VSbO5 [No. 15] / HSE06 / lattice parameter a 7.204 angstrom / unit cell dimension b 8.548 angstrom / unit-cell edge length c 7.229 angstrom / density 4.151 g cm⁻³ / average nearest-neighbor distance 1.755 angstrom / ∠(a, c) of the conventional cell 114.7 degrees
Li3Pb [No. 225], P = 3 GPa / r²SCAN / lattice parameter a 6.467 angstrom / density 5.599 g cm⁻³ / average nearest-neighbor distance 2.800 angstrom / average distance from the Pb site to its 8 nearest neighbors 2.800 angstrom [expt.: Li3Pb (β-Li3Bi type, Fm-3m) at ambient pressure: a = 6.687 Å (X-ray diffraction), density = 5.06 g/cm³ (X-ray density, X-ray diffraction)]